1. Co$_3$Hf (space group Pm$\bar{3}$m, no. 221): HSE06 (remark: doubtful: the run may have ended in a false, metastable or unconverged electronic or spin state) density of states within about 0.2 eV of the Fermi level 0.445 states/eV per atom, spin polarisation near the Fermi level 20.03 %, elastic constant C11 -207.9 GPa, elastic constant C12 119.9 GPa, elastic constant C44 -157.0 GPa, largest spin moment on one atom 1.386 μB
2. Hf$_2$Mo$_3$Ta (space group P4mm, no. 99): HSEsol density of states within about 0.2 eV of the Fermi level 0.758 states/eV per atom
3. AlPSc$_2$ (space group Cmcm, no. 63): PBEsol density of states within about 0.2 eV of the Fermi level 0.394 states/eV per atom, shear modulus (Hill average) 49.20 GPa, Young's modulus (Hill average) 123.6 GPa, Poisson's ratio (Hill average) 0.257, longitudinal speed of sound in a polycrystal 6.876 km/s, transverse speed of sound in a polycrystal 3.934 km/s
4. C$_4$HfNbTi$_2$ (space group P4mm, no. 99), in the Ti$_2$TaNbC$_4$ lattice: LDA density of states within about 0.2 eV of the Fermi level 0.253 states/eV per atom